formula	symmetry	theory	share of polar phonons in the pure crystal's scattering of holes at 900 K [%]	ratio of the best axis's peak power factor with holes at 900 K by AMSET to the worst axis's at that doping	peak power factor with holes at 900 K by AMSET along the best axis [μW/(cm K²)]	conductivity with 10¹⁹ holes per cm³ at 900 K by AMSET [S/cm]	mobility with 10¹⁹ holes per cm³ at 900 K by AMSET [cm²/(V s)]
HgBe2Se3	Cc, no. 9	AMSET without the carriers' screening of phonons (r2SCAN's bands fitted to HSE06's, with spin-orbit coupling)	97	2.1	10.7	8	5
SrZrSe3	Pnma, no. 62	AMSET without the carriers' screening of phonons (r2SCAN's bands fitted to HSE06's, with spin-orbit coupling)	99	7.5	5.8	13	8
Mg3ZnTe4	P-43m, no. 215	AMSET without the carriers' screening of phonons (r2SCAN's bands fitted to HSE06's, with spin-orbit coupling)	92	1.0	11.4	10	6
Zn2SeS	P-4m2	AMSET without the carriers' screening of phonons (r2SCAN's bands fitted to HSE06's, with spin-orbit coupling)	94	1.3	18.3	11	7
rocksaline MgMoN2	-	AMSET without the carriers' screening of phonons (r2SCAN's bands fitted to HSE06's, with spin-orbit coupling)	99	2.7	19.8	71	44
MgHgSeS	P3m1, no. 156	AMSET without the carriers' screening of phonons (r2SCAN's bands fitted to HSE06's, with spin-orbit coupling)	96	2.4	11.1	4	2
HfSnS3	Pnma, no. 62	AMSET without the carriers' screening of phonons (r2SCAN's bands fitted to HSE06's, with spin-orbit coupling)	95	2.5	5.6	7	4
wurtzite-derived Mg2PN3	-	AMSET without the carriers' screening of phonons (r2SCAN's bands fitted to HSE06's, with spin-orbit coupling)	84	2.6	9.0	4	2
BaSnS3	Pnma, no. 62	AMSET without the carriers' screening of phonons (r2SCAN's bands fitted to HSE06's, with spin-orbit coupling)	97	12.9	9.3	3	2
Zn2AsI	I-42d	AMSET without the carriers' screening of phonons (r2SCAN's bands fitted to HSE06's, with spin-orbit coupling)	92	1.1	8.9	6	4
GeSiO3	R-3	AMSET without the carriers' screening of phonons (r2SCAN's bands fitted to HSE06's, with spin-orbit coupling)	95	1.4	3.5	16	10
Mg3CdS4	P-43m, no. 215	AMSET without the carriers' screening of phonons (r2SCAN's bands fitted to HSE06's, with spin-orbit coupling)	87	1.0	9.4	2	1
MgZnTeSe	R3m, no. 160	AMSET without the carriers' screening of phonons (r2SCAN's bands fitted to HSE06's, with spin-orbit coupling)	93	15.9	9.6	21	13
Ca3HgO4	Pmmn, no. 59	AMSET without the carriers' screening of phonons (r2SCAN's bands fitted to HSE06's, with spin-orbit coupling)	100	1000	23.4	2	1